crystal & system & functional & average interatomic distance in the bonds that stretch [Å] \\
\hline
(101) surface of α-cristobalite SiO2 with 4.9 Q³ silanols/nm² & band of the symmetric Mo-Cl stretch of Cl bonded to Mo (one mode per cell) at the reacting site before the step O-MoCl4* + AlEt3 → O-MoEtCl3* + AlEt2Cl (earlier: MoCl5 binds at O-H and loses Cl as HCl), computational cell 1.6 nm² in area & rev-vdW-DF2 & 2.262 \\